Computed values

Formula & Case & Functional & Remark & O 1s binding energy shift in the initial-state approximation, relative to the O mean in the pristine film [eV] & O 1s BE shift (initial state only, same atom, defective minus pristine) [eV] \\
\hline
low-density amorphous InGaZnO$_{4}$ (5.24 g/cm³) & O atom (neighbours Ga at 1.81 Å (which has 4 O), Ga at 1.86 Å (3 O), In at 2.39 Å (4 O); 3.21 Å from the defect) at an O vacancy holding one H (charge -1; as H on metal; the missing O was bonded to 2 Ga and 1 Zn; nearest metals Ga at 2.0 Å, Ga at 2.2 Å, In at 2.6 Å, Zn at 2.6 Å and Ga at 3.3 Å) & r2SCAN & not checked against measurements; a learned potential made the glass; it may ionize in a larger cell; metals trap two of the electrons, and in HSE06 such forms are almost never as stable as charge +1; without the cell's charged background, about 0.2 eV higher per unit of positive charge; with the core hole its sign may differ & -0.56 & -0.99 \\
a-Ga$_{2}$O$_{3}$ & O atom (bonded to 3 Ga; 3.04 Å from the defect) at interstitial H (charge -1; as a hydroxyl; nearest metals Ga at 2.4 Å, Ga at 2.7 Å, Ga at 2.8 Å, Ga at 2.9 Å and Ga at 3.1 Å) & r2SCAN & not checked against measurements; a learned potential made the glass; metals trap two of the electrons, and in HSE06 such forms are almost never as stable as charge +1; without the cell's charged background, about 0.2 eV higher per unit of positive charge; with the core hole its sign may differ & -0.13 & 0.03 \\
a-In–Ga–Zn–O with cation ratio In:Ga:Zn = 2:1:1 & O atom (bonded to 2 In, 1 Ga and 1 Zn; 2.72 Å from the defect) at interstitial H (charge +1; as a hydroxyl; nearest metals Zn at 2.5 Å, In at 2.6 Å, In at 2.7 Å, In at 2.9 Å and In at 3.2 Å) & r2SCAN & not checked against measurements; a learned potential made the glass; without the cell's charged background, about 0.2 eV higher per unit of positive charge; with the core hole its sign may differ & 0.27 & 0.03 \\
amorphous Ga-Zn-O with Ga:Zn = 5:1 & O atom (bonded to 3 Ga; 3.14 Å from the defect) at an O vacancy holding one H (charge -1; as H on metal; the missing O was bonded to 2 Ga and 1 Zn; nearest metals Ga at 1.2 Å, Ga at 1.8 Å, Zn at 2.5 Å, Ga at 3.3 Å and Ga at 3.3 Å) & r2SCAN & not checked against measurements; a learned potential made the glass; metals trap two of the electrons, and in HSE06 such forms are almost never as stable as charge +1; without the cell's charged background, about 0.2 eV higher per unit of positive charge; with the core hole its sign may differ & 0.39 & -0.09 \\
a-In–Ga–Zn–O with cation ratio In:Ga:Zn = 1:1:4 & O atom (bonded to 1 In and 2 Zn; to 1 In and 3 Zn without the defect; 2.42 Å from the defect) at interstitial H (charge -1; as a hydroxyl; nearest metals Zn at 2.4 Å, Zn at 2.6 Å, Zn at 2.6 Å, Ga at 2.7 Å and In at 2.7 Å) & r2SCAN & not checked against measurements; a learned potential made the glass; the structure isn't a minimum in HSE06; it may ionize in a larger cell; metals trap two of the electrons, and in HSE06 such forms are almost never as stable as charge +1; without the cell's charged background, about 0.2 eV higher per unit of positive charge; with the core hole its sign may differ & -0.33 & -0.49 \\
amorphous In-Ga-Zn oxide (In:Ga:Zn = 4:2:3) & O atom (neighbours Ga at 1.83 Å (which has 4 O), Zn at 2.11 Å (5 O), In at 2.18 Å (5 O), In at 2.32 Å (5 O); 3.04 Å from the defect) at an O vacancy holding one H (charge -1; as H on metal; the missing O was bonded to 2 In and 1 Zn; nearest metals In at 1.7 Å, In at 2.1 Å, Zn at 2.1 Å, In at 3.4 Å and In at 3.5 Å) & r2SCAN & not checked against measurements; a learned potential made the glass; metals trap two of the electrons, and in HSE06 such forms are almost never as stable as charge +1; without the cell's charged background, about 0.2 eV higher per unit of positive charge; with the core hole its sign may differ & -0.16 & 0.51 \\